PBEsol predicts that Al_Sn in trigonal Sn2Pd6P (space group P31m) (1 in every 12 substituted) has a density of states within about 0.4 eV of the Fermi level of 0.243 states/eV per atom. rMS-RPBEl gives Li_Sn in trigonal BiSnAu (space group P3m1) (1 in every 9 substituted) (remark: doubtful: it includes the strain energy of another functional's geometry) a substitution energy of -0.11 eV. MVS predicts that a (110)-oriented tetragonal GaInPd2 surface (space group P4/mmm) (4.3 Å thick film) has a work function of 4.58 eV. rMS-RPBEl gives a (100)-oriented tetragonal FeScSi surface (space group P4/nmm) (11.7 Å thick film) (remark: doubtful: it includes the strain energy of another functional's geometry) a surface energy of 2.01 J/m2.